Computed values

MACE-MPA-0 (machine-learned potential) run on tetragonal RuCoCuAl (P4mm, no. 99) finished: volume per atom = 12 Å³/atom
r²SCAN run on orthorhombic Pt₃Ni₂CuAl₆ (Cmmm, no. 65), -1.5% biaxial strain in the (001) plane finished: volume per atom = 13 Å³/atom
vdW-DF-C09 run on monoclinic Mg₃Y₂Co₂ (C2/m, no. 12) (remark: doubtful: it includes the strain energy of another functional's geometry) finished: E_f = -0.1 eV/atom
r²SCAN run on hexagonal ZnPbTi₄N₂ (P6̄m2, no. 187), +0.8% biaxial strain in the (0001) plane finished: near-Fermi-level density of states (DOS, window half-width ≈ 0.2 eV) = 0.578 states/eV per atom, E_strain = 1.251 meV per atom, half-trace of the in-plane stress tensor (compression negative) = 1.779 GPa
rMS-RPBEl run on TiMo3W2PtIr (Pm) (remark: doubtful: it includes the strain energy of another functional's geometry) finished: E_f = -0.2 eV/atom
r2SCAN+SOC run on rhombohedral Hf₂TaMn₃ (R3̄m, no. 166) finished: near-Fermi-level density of states (DOS, window half-width ≈ 0.2 eV) = 0.718 states/eV per atom, max. atomic spin moment ms = 2.359 μ_B, maximum absolute site-resolved orbital moment m_orb = 0.064 μ_B
GGA-PBEsol run on tetragonal LuNiSi (I4₁md, no. 109) finished: C33 = 213.8 GPa, C44 = 53.58 GPa, Hill-averaged Poisson ratio = 0.319, longitudinal acoustic velocity (polycrystalline average) = 4.722 km s⁻¹, transverse elastic wave velocity in the polycrystal = 2.433 km s⁻¹, Debye temperature (elastic) = 317.1 K
GGA-PBEsol run on tetragonal Mn₅Si₂Al (I4/mmm, no. 139), on the lattice of Mn5Ga2Al finished: near-Fermi-level density of states (DOS, window half-width ≈ 0.2 eV) = 0.642 states/eV per atom, electron spin polarization in an energy window around EF = -16.98 %, max. atomic spin moment ms = 1.727 μ_B, magnetocrystalline anisotropy energy E_MCA (positive favors an easy axis) = 0.132 meV per atom, E_MCA/V (easy axis positive) = 1.732 MJ/m³, orbital magnetic moment of the most magnetic element = 0.021 μ_B
SevenNet-0 (machine-learned potential) run on tetragonal IrCu (I4₁/amd, no. 141) (remark: without LO-TO splitting) finished: highest Γ-point phonon frequency = 215 1/cm
r²SCAN run on monoclinic AlBr₂I (C2/m, no. 12) (remark: doubtful) finished: direction-averaged hole mass mh (harmonic mean) = 1.761 m_0
TPSS run on KAu2P (I-42d), +1.5% biaxial strain in the (001) plane, other dimensions held (remark: doubtful) finished: effective mass of electrons = 0.17 m_0
AM05 run on Au5Al2 (I4/mmm), at 2.5 GPa finished: near-Fermi-level density of states (DOS, window half-width ≈ 0.2 eV) = 0.272 states/eV per atom
LDA run on hexagonal MnMoP₂ (P6₃/mmc, no. 194) finished: magnetization M = 0.3 μB/atom
WC run on monoclinic Mn₂Ag₂AsS₆ (C2/c, no. 15) (remark: doubtful: the cells may differ in a second way, such as a distortion that only some of them made, so their differences needn't come from the stated change) finished: max. atomic spin moment ms = 2.373 μ_B
GGA-PBEsol run on hexagonal HfSe (P6₃/mmc, no. 194) finished: near-Fermi-level density of states (DOS, window half-width ≈ 0.2 eV) = 0.307 states/eV per atom, Hill-averaged shear modulus GH = 92.79 GPa, Hill Young's modulus EH = 228.2 GPa, C11 = 216.4 GPa, C12 = 93.26 GPa, C13 = 95.62 GPa
GGA-PBEsol run on tetragonal BaSrFe₂O₆ (P4/mmm, no. 123), spins 120° spiral finished: nearest-neighbor distance averaged over all atoms = 2.072 Å
GGA-PBEsol run on hexagonal CaAl₂As₂ (P6₃/mmc, no. 194) finished: volume per atom = 23 Å³/atom
GGA-PBEsol run on Li2PtIn (F-43m) finished: volume per atom = 16 Å³/atom
LDA run on InScN2 (P-3m1) finished: E_f = -1.1 eV/atom
LDA run on monoclinic C₂H₁₂F₆N₆Ti (C2/m, no. 12) (remark: doubtful: it includes the strain energy of another functional's geometry) finished: E_f = -1.4 eV/atom
PET-OMAD-S (machine-learned potential) run on Li3Zn (Fm-3m) finished: E_f = -0.1 eV/atom
r2SCAN+rVV10 run on tetragonal Mg₂Sn₅ZnO₈ (P4mm, no. 99) finished: calculated direct band gap = 1.064 eV
PET-MAD-S 1.6 (machine-learned potential) run on tetragonal CaIn₂Sb (P4/mmm, no. 123) finished: lowest optical phonon frequency at Γ (imaginary shown as negative) = -65.16 1/cm
RPA@r2SCAN run on tetragonal Co₂VSi₂ (I4/mmm, no. 139) finished: E_f = -0.2 eV/atom